Calculated properties

According to MACE-MPA-0 (machine-learned potential), K3Re2OBr10 (space group I4/mmm) (remark: without LO-TO splitting) has a maximum zone-center phonon frequency (no LO-TO splitting) of 648 cm⁻¹. According to PET-OMat-S (machine-learned potential), CoPt2Cu (space group P-6m2) has an elastic tensor component C44 of 62.80 GPa, an isotropic Poisson ratio (VRH) of 0.320, a longitudinal sound velocity vl (polycrystalline) of 4.460 km s⁻¹, a polycrystalline shear wave velocity of 2.295 km s⁻¹ and a Debye temperature from elastic constants of 319.1 K.